DFT results

According to LDA on r2SCAN+rVV10 geometries, a freestanding (100)-oriented tetragonal HfO$_2$ (P42/nmc) thin film with a thickness of 8 cation layers (reference cell for hkl: 3.6 × 3.6 × 5.2 Å, adsorbate loading per face: 1 H$_2$O per 37 Å²) (remark: not checked against measurements) has a ΔE$_{bulk}$ of the parent phase relative to the m-phase (P21/c) of 114.6 meV per cation.
At the one-shot HSE06 on r2SCAN+rVV10 orbitals and geometries level, a free-standing (101) film of 8 cation layers cut from polar orthorhombic (Pca21) Hf0.5Zr0.5O2 (polar axis c, Hf and Zr in alternate planes, with 1 H2O taken up on each face per 37 Å² cell) (remark: not checked against measurements) shows a ΔE$_{bulk}$ of the parent phase relative to the m-phase (P21/c) of 66.1 meV per cation.
At the LDA on r2SCAN+rVV10 geometries level, a free-standing ZrO$_2$ slab (parent phase: non-polar orthorhombic Pbcn, orientation: (101), cation layers: 7) (Miller indices referred to a 5.0 × 5.6 × 5.2 Å cell, clean surface) (remark: not checked against measurements) shows a ΔE$_{bulk}$ of the parent phase relative to the m-phase (P21/c) of 198.1 meV per cation.